Formula; System; Theory; Electronic DOS in a window of about ±0.2 eV centered on the Fermi energy [states/eV per atom]; Electron spin polarization in an energy window around E_F [%]; Highest spin magnetic moment among all atomic sites [μB]
inverse Heusler Fe2CoAl(110) surface; 9.9 Å film; GGA-PBEsol; 0.911; -42.36; 2.564